Simulation summary

compound & case & method & remark & isotropic hfcc a(³¹P) [MHz] & ³¹P anisotropic hyperfine coupling constant b (A∥ = a + 2b) [MHz] \\
\hline
cubic gallium(III) phosphide & Cr atom occupying a Ga lattice site, charge 0, spin 3/2, about C3v symmetry, nucleus: P with 4 Ga at 2.35 to 2.36 Å, 5.9 Å from the atom with the most spin, mean of 3 alike & r²SCAN on HSE06 geometries & the isotropic part lacks core polarization & 8.27 & 0.52 \\